crystal; system; method; remark; log10 of the reaction probability per collision from the gas (300 °C, if the layer doesn't block it)
the reaction HCHO* → HCO* + H* on Mo(110) precovered with 2.3 (EtCp) per nm²; 1.75 nm² cell; harmonic transition-state theory on RPBE//rev-vdW-DF2; any barrier to entering the layer is left out; 0.0
reaction Ru(cod)(CO)3* → Ru(CO)3* + cod* on Ru(0001) precovered with 7.5 NH per nm²; 1.59 nm² cell, cod: 1,5-cyclooctadiene; harmonic transition-state theory on RPBE//rev-vdW-DF2; "the layer has a lower arrangement that the search missed; only an estimate, as no saddle converged; may be too fast, as any rise to the separated fragments isn't counted"; -16.0